Calculated properties

[r²SCAN+SOC] LiO₃Ta in P1̄, No. 2, electrons as charge carriers (remark: The electrons are so heavy that they may hop rather than move in bands, which the calculation assumes): highest power factor over relaxation time (300 K) = 20 ×10¹⁰ W/(m K² s), highest power factor over relaxation time (600 K) = 22 ×10¹⁰ W/(m K² s), highest power factor over relaxation time (900 K) = 21 ×10¹⁰ W/(m K² s)
[r2SCAN] CaGa₂S₄ in Fddd, No. 70: strongest infrared line = 206 cm-1, strongest infrared line's intensity = 285 km/mol, total infrared intensity = 2529 km/mol, highest polar longitudinal frequency = 408 cm-1